First-principles data

Formula; Theory; Remark; Result
the reaction MoO(CH2CHCHCH2)* → MoO* + CH2CHCHCH2* on Mo(110); harmonic transition-state theory on optB88-vdW//rev-vdW-DF2; "the same calculation in rev-vdW-DF2 missed its lab check on barriers; close to its periodic image, so may depend on the cell's size"; "lg(k_fwd/s⁻¹) at 200 °C 3.5; lg(k_fwd/s⁻¹) at 300 °C 5.3; lg(k_fwd/s⁻¹) at 400 °C 6.5"
the reaction CH2C(C)CH2* → CH2C(C)CH* + H* on Ru(10-15); harmonic transition-state theory on rev-vdW-DF2; this method missed its lab check on barriers; "lg(k_fwd/s⁻¹) at 200 °C 1.8; lg(k_fwd/s⁻¹) at 300 °C 3.8; lg(k_fwd/s⁻¹) at 400 °C 5.3; 300 °C reverse rate constant per site at unit coverages, log10(k/s⁻¹) 7.6"